| formula | case | functional | remark | result |
|---|---|---|---|---|
| Ru(C6H6)(tmm) adsorbed on Ru(0001) | tmm: trimethylenemethane | rev-vdW-DF2 | this method missed its lab check | adsorption energy ΔE_ads (exothermic negative) -1.74 eV; formation energy (reference species: Ru(s), CH4(g), H2(g)) 10.52 eV |
| low quartz (SiO2) | Ir at an interstitial site, net spin 0 μB at charge +3 and 1 μB at charge +2, in a metastable form at charge +2 | HISS | an unsure charge correction | ΔQ in the one-dimensional configuration coordinate diagram (+3/+2) 7.13 amu^½ Å; maximum displacement of any atom between the q = +3 and q = +2 geometries 0.32 angstrom |